DFT results

formula  space group  theory  result
ScCoB2  Pnma  PBE  net spin moment 0.00 Bohr magnetons per atom
antifluorite Rb2Te  Fm-3m  HSE06  theoretical Eg (direct) 2.85 eV
SrRuRhZn3  P6/mmm  r2SCAN  ρ_calc 7.63 g cm⁻³; cohesive energy per atom 3.23 eV/atom; density of states at the Fermi energy 0.587 per eV per atom
TlSc2F7  Cmmm  HSE06  theoretical band gap 6.15 eV
CuNi2Sb2O6(OH)4  P21/c  HSE06  theoretical Eg (direct) 3.48 eV
Mn2SbI  P4mm  r²SCAN+rVV10  maximum local magnetic moment 4.20 Bohr magnetons; net magnetization 0.00 T; energy of the lowest non-ferromagnetic order relative to the ferromagnetic state -258.4 meV per magnetic atom
CsB3S5  P-42_1m  PBE  theoretical Eg (direct) 2.86 eV
TlCu2F5  C2/c  r2SCAN  maximum local magnetic moment 0.74 Bohr magnetons; net magnetization 0.00 T; energy of the lowest non-ferromagnetic order relative to the ferromagnetic state -46 meV per magnetic atom